Relaxed structures from a DFT study of these cases:
- Al on Ga's site with added F near the interface of amorphous HfO2 on amorphous InGaZnO4
- Al on Ga's site near the interface of amorphous HfO2 on amorphous InGaZnO4

They can include metastable forms and reference structures, such as a clean host or a free molecule. Learned potentials proposed many of the starting structures, and made any amorphous part.

A periodic cell (AlFGa19Hf40In20O160Zn20, net moment 1 μB), relaxed in r2SCAN:
261
Lattice="11 0 0 0 11 0 0 0 26.3517" pbc="T T T"
O 7.886 1.056 0.057
O 6.058 8.404 0.104
In 1.727 9.32 0.231
O 4.382 5.714 0.432
O 5.196 0.085 0.462
Ga 0.871 4.338 0.714
O 3.439 8.269 0.664
In 9.553 2.15 0.896
O 10.388 5.605 0.887
Zn 5.237 2.024 0.986
O 0.205 7.969 1.118
O 7.64 9.779 1.53
Zn 6.981 7.495 1.586
O 7.191 5.425 1.671
In 4.849 9.56 1.813
O 0.741 10.298 1.848
In 1.885 1.042 1.901
In 9.7 9.547 1.864
O 0.745 2.837 1.98
O 1.849 5.361 1.985
Zn 7.268 0.596 2.06
O 3.661 2.148 2.19
Ga 9.001 5.506 2.227
In 3.642 6.598 2.207
O 8.782 7.447 2.317
O 6.618 2.416 2.36
Ga 0.651 6.764 2.464
O 9.226 3.661 2.643
O 9.252 0.868 2.664
O 5.365 7.74 2.785
O 3.205 10.443 2.817
Zn 2.951 3.775 2.878
Zn 6.193 4.21 2.859
O 1.984 7.825 3.12
O 5.851 10.851 3.395
O 4.521 4.859 3.455
O 10.466 5.923 3.642
Ga 1.622 9.614 3.569
Zn 4.232 0.931 3.704
Zn 8.147 2.436 3.841
In 0.097 3.831 3.802
O 10.328 9.279 3.931
O 1.229 0.612 4.095
O 7.663 5.946 4.543
In 9.119 7.579 4.521
In 10.196 0.366 4.598
O 1.996 3.971 4.571
In 5.788 7.143 4.752
Ga 6.843 10.349 4.832
O 3.667 6.776 4.915
O 7.286 8.619 4.984
O 6.794 3.209 5.064
O 8.175 0.633 5.243
O 10.191 2.617 5.21
O 3.742 1.712 5.395
O 2.089 9.423 5.42
In 3.649 4.765 5.546
Ga 7.263 4.765 5.904
Zn 5.447 2.11 6.048
In 2.029 0.602 6.093
Ga 2.991 7.97 6.087
O 5.97 0.039 6.325
O 5.629 5.553 6.316
O 9.886 7.486 6.485
O 10.983 10.716 6.491
O 4.758 8.39 6.698
Zn 0.373 8.76 6.761
Ga 10.601 3.03 6.967
Ga 7.743 0.92 7.097
O 0.04 4.751 7.418
O 8.311 4.82 7.421
O 1.81 7.405 7.36
Ga 4.89 10.058 7.452
O 0.994 1.909 7.628
O 3.258 4.478 7.567
Ga 9.705 6.064 7.599
O 6.432 2.168 7.733
Zn 5.565 6.9 7.739
O 3.164 10.678 7.701
O 9.165 2.123 7.785
Zn 1.708 5.587 8.063
O 8.479 10.541 8.074
In 10.416 0.355 8.434
O 7.222 7.165 8.688
O 0.58 9.473 8.806
In 7.751 3.39 8.998
O 5.79 10.238 9.023
Zn 2.035 2.26 9.184
In 7.595 9.094 9.242
Ga 2.368 9.916 9.21
Zn 5.429 1.325 9.322
Ga 4.177 4.516 9.253
O 4.522 6.375 9.278
O 10.242 6.657 9.324
O 3.919 2.709 9.583
O 3.603 8.787 9.95
O 6.099 4.407 10.084
O 2.332 5.38 10.081
Ga 10.884 8.306 10.075
O 2.041 0.388 10.234
O 7.044 1.809 10.309
O 10.159 0.923 10.393
O 9.091 3.908 10.531
O 4.303 0.353 10.612
In 6.326 6.527 10.582
Ga 3.105 7.069 10.551
O 9.264 9.02 10.601
Ga 9.61 5.654 10.755
Al 4.866 9.673 10.912
O 1.415 2.711 10.989
O 6.403 8.71 11.032
O 1.367 7.897 11.093
In 8.386 0.66 11.349
Zn 0.686 0.664 11.629
Ga 1.665 4.409 11.647
O 8.188 6.415 11.622
In 3.481 1.947 11.68
Zn 6.577 3.213 11.812
O 10.975 5.216 11.914
O 4.502 6.776 11.891
O 3.449 4.022 12.172
In 9.829 3.273 12.493
O 0.212 9.954 12.548
F 5.383 1.792 12.617
In 8.594 8.444 12.553
O 4.376 9.598 12.641
O 7.997 2.197 12.863
Ga 4.448 5.288 12.944
Ga 1.019 8.345 12.97
O 8.023 10.502 12.978
O 10.737 1.563 13.188
O 6.171 4.59 13.208
O 2.533 0.985 13.258
O 10.373 7.491 13.388
Zn 5.545 8.357 13.41
O 1.991 6.701 13.453
O 1.119 3.904 13.611
Zn 7.74 5.819 13.733
O 7.204 7.653 13.829
Zn 10.189 10.732 13.929
O 9.357 4.646 14.017
Zn 3.319 10.328 14.071
Hf 0.214 5.735 14.153
Hf 1.389 2.101 14.481
Hf 7.335 1.041 14.577
O 1.864 8.898 14.684
O 4.227 5.546 14.771
O 5.644 2.322 15.193
O 4.695 8.272 15.239
Hf 2.98 7.172 15.258
O 8.873 10.931 15.347
Hf 5.669 4.294 15.439
O 0.598 0.324 15.488
O 8.37 2.404 15.696
O 7.332 5.278 15.74
O 6.039 10.861 15.693
O 2.835 2.612 15.846
O 1.633 5.689 15.832
O 0.036 2.798 15.929
O 10.185 6.041 15.934
O 3.301 10.764 15.988
Hf 9.176 4.289 16.213
Hf 9.927 1.169 16.545
Hf 4.498 1.268 16.542
Hf 5.829 9.056 16.726
Hf 1.313 9.782 16.682
O 7.514 8.091 16.905
O 2.402 7.902 17.113
O 10.808 8.296 17.112
O 5.369 4.343 17.372
Hf 0.594 6.447 17.448
Hf 1.751 3.375 17.484
O 10.883 4.362 17.649
O 10.464 10.637 17.798
O 5.079 7.429 17.862
O 5.846 1.495 18.044
O 8.303 4.623 17.985
Hf 6.742 6.125 18.13
Hf 9.038 8.782 18.118
O 9.318 2.007 18.287
O 3.464 2.303 18.262
O 2.253 10.318 18.32
O 2.113 5.166 18.549
O 5.09 9.953 18.472
O 7.958 10.433 18.546
O 1.019 2.032 18.697
Hf 3.543 8.528 18.987
Hf 5.216 3.241 19.153
O 8.126 7.205 19.176
Hf 9.832 3.795 19.303
O 10.589 6.148 19.314
Hf 9.67 0.442 19.628
Hf 6.31 0.274 19.731
Hf 2.553 0.869 19.684
O 5.847 5.328 19.706
O 1.66 7.794 19.662
O 9.979 8.967 19.957
O 6.84 2.521 20.164
O 4.553 1.288 20.372
Hf 1.388 5.785 20.368
O 8.643 4.795 20.547
O 0.514 0.186 20.604
O 4.265 7.617 20.628
O 2.993 9.941 20.593
O 0.425 4.06 20.735
O 9.692 2.22 20.752
O 4.162 3.848 20.786
O 8.108 0.186 20.913
Hf 9.258 6.709 20.898
Hf 0.792 9.139 21.024
O 2.27 2.013 21.393
O 5.982 9.934 21.423
Hf 4.683 5.742 21.574
Hf 7.538 3.553 21.732
O 0.163 7.044 21.74
O 7.9 7.839 21.846
Hf 0.378 2.256 21.869
O 2.558 5.956 21.976
Hf 4.181 9.234 22.235
Hf 4.127 2.346 22.316
O 6.516 5.213 22.283
Hf 7.896 9.79 22.378
O 2.081 8.704 22.589
O 10.068 9.561 22.559
O 4.029 0.23 22.832
O 6.165 2.43 22.877
O 8.961 5.661 22.866
O 5.087 7.395 23.071
O 8.725 2.9 23.242
O 4.151 4.297 23.206
O 0.604 0.823 23.445
Hf 1.533 6.977 23.442
O 0.412 3.407 23.521
Hf 7.253 6.734 23.553
O 8.515 0.128 24.004
O 7.253 8.774 24.106
O 3.262 2.124 24.293
Hf 9.693 4.426 24.336
Hf 10.397 10.422 24.362
O 3.963 9.269 24.501
O 6.122 0.313 24.562
Hf 7.322 1.993 24.565
O 0.099 6.027 24.592
O 2.951 6.346 24.696
Hf 4.125 0.243 24.859
O 5.891 5.85 24.875
O 0.615 8.635 24.876
Hf 1.201 2.066 24.996
Hf 3.999 4.351 25.171
O 8.485 6.361 25.266
Hf 4.578 7.423 25.308
O 8.233 3.613 25.59
O 5.566 3.073 25.729
Hf 7.27 10.026 25.783
O 10.798 0.806 25.917
O 10.738 3.344 25.921
Hf 10.156 7.278 25.856
O 9.301 9.255 25.895
O 2.258 3.689 26.008
O 2.383 0.384 26.108
Zn 6.849 4.831 26.223

A periodic cell (AlFGa19Hf40In20O160Zn20, charge -1), relaxed in r2SCAN:
261
Lattice="11 0 0 0 11 0 0 0 26.3517" pbc="T T T"
O 7.881 1.065 0.064
O 6.052 8.41 0.111
In 1.731 9.324 0.233
O 4.377 5.718 0.446
O 5.194 0.095 0.455
Ga 0.864 4.353 0.712
O 3.437 8.271 0.674
In 9.548 2.162 0.904
O 10.374 5.605 0.876
Zn 5.251 2.029 1.01
O 0.212 7.97 1.121
O 7.63 9.787 1.535
Zn 6.982 7.506 1.592
O 7.18 5.431 1.697
In 4.843 9.573 1.808
O 0.745 10.302 1.842
In 1.877 1.051 1.903
In 9.698 9.575 1.86
O 0.747 2.852 1.975
O 1.844 5.382 1.974
Zn 7.289 0.614 2.067
O 3.659 2.152 2.184
Ga 8.997 5.513 2.222
In 3.644 6.607 2.228
O 8.789 7.458 2.301
O 6.638 2.426 2.374
Ga 0.652 6.778 2.473
O 9.28 0.837 2.639
O 9.222 3.663 2.633
O 5.368 7.756 2.782
O 3.197 10.456 2.812
Zn 2.942 3.778 2.857
Zn 6.219 4.209 2.93
O 1.978 7.84 3.13
O 4.512 4.854 3.447
O 5.833 10.867 3.353
O 10.459 5.929 3.633
Ga 1.614 9.632 3.568
Zn 4.217 0.938 3.716
In 0.09 3.838 3.794
Zn 8.169 2.456 3.895
O 10.341 9.282 3.922
O 1.213 0.637 4.093
O 1.985 3.993 4.541
O 7.667 5.972 4.547
In 9.126 7.593 4.513
In 10.19 0.353 4.612
In 5.795 7.188 4.754
Ga 6.838 10.374 4.781
O 3.671 6.802 4.874
O 6.757 3.277 5.048
O 7.301 8.653 4.95
O 8.161 0.664 5.204
O 10.107 2.631 5.16
O 3.721 1.748 5.386
O 2.105 9.464 5.406
In 3.645 4.794 5.507
Ga 7.25 4.811 5.925
Ga 2.979 7.99 6.05
In 2.015 0.618 6.103
Zn 5.432 2.14 6.051
O 5.933 0.085 6.227
O 5.632 5.63 6.32
O 9.885 7.498 6.475
O 10.975 10.724 6.507
O 4.744 8.447 6.639
Zn 0.369 8.786 6.792
Ga 10.534 3.017 6.921
Ga 7.706 0.876 7.084
O 0.055 4.73 7.308
O 1.792 7.397 7.296
O 8.309 4.849 7.432
Ga 4.873 10.119 7.403
O 3.238 4.518 7.502
Ga 9.751 6.041 7.543
O 0.927 1.927 7.551
O 6.443 2.155 7.718
Zn 5.546 7 7.724
O 3.155 10.729 7.718
O 9.14 2.101 7.78
O 8.518 10.465 7.935
Zn 1.689 5.604 8.041
In 10.385 0.34 8.5
O 7.13 7.297 8.784
O 0.636 9.465 8.803
O 5.84 10.392 8.882
In 7.74 3.341 8.993
Zn 1.89 2.367 9.105
Ga 4.142 4.527 9.178
O 4.481 6.45 9.211
Zn 5.352 1.371 9.34
O 10.331 6.569 9.267
In 7.603 9.215 9.282
Ga 2.406 10.048 9.298
O 3.785 2.705 9.47
O 6.022 4.412 9.809
O 2.371 5.428 10.03
Ga 10.967 8.225 10.01
O 3.709 8.961 10.044
O 1.803 0.522 10.158
O 9.76 0.773 10.444
O 6.934 1.926 10.424
O 9.086 3.906 10.498
In 6.342 6.362 10.502
Ga 3.198 7.159 10.484
O 9.343 8.839 10.571
Ga 9.639 5.636 10.723
O 4.546 0.534 10.901
O 1.214 2.851 10.895
O 1.463 7.878 11.039
Al 4.895 9.872 11.148
O 6.668 9.457 11.193
In 7.918 0.431 11.491
Zn 0.373 0.471 11.495
In 3.158 1.86 11.495
Ga 1.692 4.483 11.579
O 8.169 6.365 11.561
O 4.638 6.737 11.806
Zn 6.66 3.1 11.924
O 0.001 5.252 11.89
O 3.48 3.962 12.034
In 9.888 3.134 12.363
In 8.708 8.397 12.56
O 0.415 9.922 12.622
O 4.265 9.381 12.735
O 8.081 2.126 12.916
Ga 4.434 5.236 12.863
Ga 1.142 8.295 12.946
F 6.111 0.555 13.126
O 6.149 4.482 13.107
O 10.897 1.535 13.173
O 8.492 10.406 13.177
O 2.771 1.073 13.369
O 2.091 6.675 13.42
O 10.471 7.46 13.364
Zn 5.582 8.299 13.499
O 1.246 3.922 13.562
Zn 7.782 5.715 13.631
O 7.245 7.563 13.737
O 9.443 4.568 13.935
Zn 10.307 10.72 13.985
Hf 0.258 5.691 14.103
Zn 3.363 10.345 14.117
Hf 1.472 2.132 14.448
Hf 7.427 0.915 14.667
O 4.277 5.529 14.687
O 1.913 8.838 14.748
O 5.697 2.294 15.197
Hf 3.026 7.148 15.275
O 4.771 8.212 15.326
Hf 5.669 4.255 15.433
O 0.689 0.311 15.529
O 8.966 10.872 15.549
O 7.372 5.174 15.585
O 8.489 2.377 15.722
O 1.681 5.669 15.823
O 2.916 2.631 15.87
O 0.154 2.807 15.929
O 10.227 6.019 15.877
O 6.111 10.85 15.865
O 3.375 10.725 16.04
Hf 9.193 4.271 16.153
Hf 10.032 1.176 16.599
Hf 4.542 1.263 16.559
Hf 1.358 9.746 16.695
Hf 5.851 9.051 16.813
O 7.536 8.072 16.933
O 10.829 8.284 17.12
O 2.435 7.864 17.152
O 5.417 4.364 17.373
Hf 0.599 6.42 17.414
Hf 1.769 3.362 17.468
O 10.886 4.354 17.642
O 8.309 4.666 17.929
O 10.486 10.623 17.884
O 5.096 7.43 17.95
O 5.86 1.508 18.089
Hf 9.067 8.805 18.128
Hf 6.749 6.137 18.195
O 9.329 2.016 18.321
O 3.48 2.309 18.291
O 2.28 10.294 18.347
O 2.113 5.165 18.547
O 5.103 9.949 18.564
O 7.96 10.422 18.609
O 1.034 1.985 18.65
Hf 3.543 8.526 19.026
Hf 5.222 3.249 19.17
O 8.125 7.233 19.206
Hf 9.815 3.829 19.291
O 10.596 6.149 19.306
Hf 9.654 0.471 19.658
Hf 2.555 0.869 19.69
O 5.84 5.336 19.743
O 1.671 7.802 19.707
Hf 6.308 0.276 19.77
O 9.986 8.903 19.993
O 6.844 2.554 20.193
O 4.559 1.296 20.402
Hf 1.389 5.788 20.359
O 8.617 4.833 20.519
O 0.496 0.199 20.627
O 2.979 9.953 20.633
O 0.425 4.058 20.714
O 4.262 7.626 20.68
O 9.672 2.261 20.778
O 4.156 3.854 20.799
Hf 9.269 6.742 20.895
O 8.105 0.205 20.96
Hf 0.791 9.148 21.049
O 2.266 2.021 21.395
O 5.983 9.935 21.467
Hf 4.675 5.741 21.602
Hf 7.57 3.577 21.754
O 0.165 7.034 21.759
Hf 0.374 2.273 21.874
O 7.907 7.84 21.877
O 2.549 5.943 21.983
Hf 4.13 2.352 22.324
O 6.51 5.217 22.304
Hf 4.176 9.238 22.263
Hf 7.892 9.794 22.407
O 2.078 8.699 22.616
O 10.072 9.563 22.577
O 4.024 0.24 22.847
O 6.171 2.451 22.887
O 8.95 5.626 22.861
O 5.086 7.397 23.106
O 4.15 4.304 23.22
O 8.732 2.893 23.275
Hf 1.53 6.965 23.445
O 0.6 0.834 23.452
O 0.416 3.422 23.525
Hf 7.252 6.73 23.568
O 8.515 0.127 24.024
O 7.252 8.774 24.128
O 3.263 2.137 24.305
Hf 9.686 4.436 24.358
Hf 10.399 10.43 24.376
O 3.961 9.278 24.52
O 6.123 0.32 24.559
Hf 7.317 2.004 24.577
O 0.095 6.034 24.604
O 2.949 6.344 24.706
Hf 4.125 0.256 24.871
O 5.893 5.849 24.897
O 0.609 8.642 24.888
Hf 1.199 2.073 25
Hf 3.995 4.355 25.184
O 8.491 6.365 25.26
Hf 4.578 7.422 25.321
O 8.225 3.625 25.613
O 5.563 3.075 25.744
Hf 7.264 10.036 25.793
O 10.798 0.814 25.926
O 10.736 3.345 25.923
Hf 10.154 7.29 25.867
O 9.3 9.265 25.91
O 2.252 3.699 26.013
O 2.379 0.393 26.11
Zn 6.824 4.819 26.259

A periodic cell (AlFGa19Hf40In20O160Zn20, charge -1), relaxed in r2SCAN:
261
Lattice="11 0 0 0 11 0 0 0 26.3517" pbc="T T T"
O 7.9 1.055 0.052
O 6.07 8.402 0.105
In 1.747 9.316 0.225
O 4.391 5.713 0.439
O 5.21 0.085 0.453
Ga 0.884 4.343 0.709
O 3.453 8.264 0.67
In 9.563 2.155 0.893
O 10.398 5.602 0.877
Zn 5.263 2.023 0.994
O 0.226 7.967 1.113
O 7.651 9.78 1.527
Zn 6.996 7.494 1.586
O 7.199 5.422 1.683
In 4.863 9.562 1.805
O 0.763 10.296 1.838
In 1.899 1.042 1.897
In 9.716 9.564 1.853
O 0.768 2.841 1.973
O 1.86 5.367 1.978
Zn 7.298 0.604 2.054
O 3.678 2.144 2.179
Ga 9.013 5.509 2.22
In 3.66 6.593 2.225
O 6.656 2.42 2.349
O 8.804 7.453 2.295
Ga 0.667 6.769 2.462
O 9.289 0.847 2.639
O 9.244 3.66 2.627
O 5.383 7.746 2.781
O 3.22 10.444 2.812
Zn 2.963 3.766 2.871
Zn 6.227 4.2 2.906
O 1.996 7.829 3.12
O 4.53 4.845 3.446
O 5.86 10.86 3.358
O 10.476 5.926 3.63
Ga 1.636 9.619 3.565
Zn 4.244 0.932 3.705
In 0.113 3.838 3.788
Zn 8.188 2.441 3.864
O 10.354 9.282 3.916
O 1.244 0.623 4.087
O 7.681 5.971 4.526
In 9.142 7.591 4.509
In 10.217 0.359 4.599
O 2.005 3.982 4.557
In 5.805 7.18 4.756
Ga 6.864 10.371 4.79
O 3.681 6.779 4.882
O 6.787 3.253 5.023
O 7.316 8.646 4.952
O 8.191 0.657 5.21
O 10.159 2.628 5.167
O 3.749 1.746 5.375
O 2.11 9.435 5.409
In 3.667 4.771 5.53
Ga 7.276 4.793 5.887
Zn 5.457 2.129 6.044
In 2.046 0.615 6.091
Ga 3 7.969 6.06
O 5.964 0.075 6.245
O 5.649 5.588 6.301
O 9.913 7.497 6.466
O 0.004 10.725 6.49
O 4.775 8.411 6.636
Zn 0.399 8.774 6.775
Ga 10.584 3.029 6.927
Ga 7.749 0.905 7.084
O 0.071 4.744 7.348
O 1.822 7.382 7.319
O 8.34 4.835 7.389
Ga 4.91 10.083 7.398
O 3.287 4.489 7.545
O 0.983 1.932 7.561
Ga 9.752 6.06 7.56
O 6.465 2.172 7.707
Zn 5.581 6.942 7.72
O 3.19 10.7 7.687
O 9.173 2.122 7.767
O 8.527 10.508 7.99
Zn 1.73 5.578 8.051
In 10.43 0.354 8.457
O 7.226 7.219 8.678
O 0.632 9.467 8.789
O 5.863 10.323 8.899
In 7.757 3.404 8.955
Zn 1.97 2.332 9.13
Ga 4.196 4.522 9.245
O 4.508 6.433 9.226
In 7.605 9.15 9.243
Ga 2.407 10.013 9.247
Zn 5.422 1.31 9.338
O 10.313 6.598 9.284
O 3.883 2.685 9.512
O 6.09 4.465 9.986
Ga 10.944 8.26 10.022
O 3.645 8.884 9.995
O 2.396 5.371 10.068
O 1.933 0.498 10.15
O 9.971 0.871 10.397
O 7.004 1.93 10.35
O 9.076 3.911 10.512
In 6.335 6.572 10.544
Ga 3.157 7.107 10.508
O 9.313 8.912 10.551
Ga 9.642 5.639 10.731
O 4.653 0.42 10.886
O 1.298 2.78 10.928
O 1.417 7.848 11.054
O 6.423 8.786 11.05
Al 4.859 9.714 11.088
In 8.191 0.648 11.411
Zn 0.543 0.555 11.519
In 3.312 1.8 11.512
Ga 1.717 4.415 11.627
O 8.197 6.375 11.588
Zn 6.731 3.282 11.775
O 4.547 6.694 11.842
O 0.008 5.21 11.892
O 3.501 3.892 12.111
In 9.931 3.216 12.421
In 8.662 8.375 12.521
O 0.364 9.929 12.569
O 4.228 9.356 12.715
O 8.081 2.22 12.87
Ga 4.453 5.199 12.887
Ga 1.108 8.308 12.948
O 8.355 10.412 13.001
F 6.022 0.661 13.119
O 10.848 1.532 13.174
O 6.179 4.499 13.164
O 2.719 1.032 13.336
O 2.053 6.677 13.436
O 10.441 7.465 13.36
Zn 5.557 8.268 13.463
O 1.197 3.902 13.585
Zn 7.779 5.752 13.685
O 7.239 7.591 13.784
Zn 10.223 10.708 13.894
O 9.422 4.608 13.977
Hf 0.251 5.711 14.127
Zn 3.366 10.327 14.108
Hf 1.45 2.091 14.458
Hf 7.337 0.971 14.606
O 4.265 5.521 14.711
O 1.886 8.844 14.736
O 5.655 2.308 15.207
Hf 3.017 7.15 15.265
O 4.755 8.222 15.311
Hf 5.683 4.271 15.438
O 8.926 10.896 15.39
O 0.66 0.314 15.508
O 8.425 2.399 15.703
O 7.366 5.226 15.666
O 1.676 5.668 15.828
O 6.097 10.858 15.845
O 2.875 2.601 15.871
O 0.102 2.793 15.923
O 10.226 6.027 15.905
O 3.353 10.725 16.025
Hf 9.197 4.268 16.175
Hf 9.97 1.16 16.532
Hf 4.524 1.254 16.564
Hf 1.341 9.757 16.681
Hf 5.856 9.047 16.789
O 7.536 8.059 16.926
O 2.433 7.868 17.141
O 10.831 8.281 17.123
O 5.404 4.358 17.377
Hf 0.613 6.425 17.427
Hf 1.761 3.353 17.476
O 10.896 4.351 17.643
O 10.468 10.623 17.821
O 5.103 7.428 17.933
O 8.32 4.638 17.957
O 5.864 1.504 18.079
Hf 9.064 8.78 18.124
Hf 6.76 6.123 18.161
O 9.337 2.004 18.284
O 3.481 2.296 18.283
O 2.266 10.298 18.337
O 5.099 9.951 18.535
O 2.124 5.151 18.551
O 7.962 10.412 18.574
O 1.035 2.007 18.694
Hf 3.548 8.522 19.008
Hf 5.228 3.244 19.163
O 8.138 7.208 19.196
Hf 9.831 3.803 19.288
O 10.607 6.141 19.31
Hf 9.674 0.455 19.622
Hf 2.563 0.861 19.688
O 5.857 5.327 19.73
O 1.678 7.789 19.693
Hf 6.318 0.272 19.75
O 9.995 8.921 19.974
O 6.851 2.538 20.183
O 4.567 1.288 20.395
Hf 1.399 5.775 20.361
O 8.645 4.808 20.533
O 0.509 0.185 20.612
O 2.991 9.942 20.618
O 0.43 4.053 20.73
O 4.273 7.621 20.663
O 9.69 2.233 20.752
O 4.165 3.848 20.793
O 8.122 0.187 20.926
Hf 9.278 6.718 20.895
Hf 0.802 9.137 21.037
O 2.276 2.009 21.398
O 5.996 9.931 21.452
Hf 4.691 5.738 21.586
Hf 7.564 3.566 21.741
O 0.175 7.031 21.752
Hf 0.381 2.256 21.863
O 7.917 7.834 21.862
O 2.566 5.942 21.979
Hf 4.19 9.23 22.25
Hf 4.139 2.344 22.317
O 6.524 5.213 22.296
Hf 7.908 9.787 22.385
O 2.091 8.695 22.605
O 10.086 9.553 22.567
O 4.037 0.23 22.84
O 6.179 2.438 22.882
O 8.966 5.637 22.864
O 5.1 7.393 23.093
O 4.164 4.296 23.213
O 8.745 2.889 23.251
O 0.615 0.822 23.445
Hf 1.544 6.964 23.44
O 0.425 3.406 23.519
Hf 7.264 6.729 23.562
O 8.53 0.124 24.006
O 7.269 8.771 24.114
O 3.277 2.126 24.298
Hf 9.705 4.425 24.341
Hf 10.412 10.421 24.365
O 3.973 9.269 24.513
O 6.137 0.311 24.555
Hf 7.335 1.992 24.563
O 0.109 6.025 24.596
O 2.962 6.34 24.701
Hf 4.139 0.245 24.863
O 5.905 5.844 24.888
O 0.624 8.633 24.879
Hf 1.213 2.065 24.992
Hf 4.012 4.349 25.176
O 8.499 6.363 25.264
Hf 4.59 7.416 25.316
O 8.243 3.614 25.594
O 5.58 3.07 25.732
Hf 7.281 10.027 25.783
O 10.812 0.807 25.917
O 10.752 3.342 25.919
Hf 10.168 7.28 25.86
O 9.315 9.258 25.899
O 2.269 3.691 26.005
O 2.395 0.384 26.105
Zn 6.85 4.816 26.242
